{"formula": "Li2H6SeSO10", "sg": "P1", "case": "(010) plane strained biaxially by -0.8%", "xc": "DFT-PBEsol", "remark": "doubtful", "hole eff. mass (directional harmonic avg.) [m_0]": 4.078}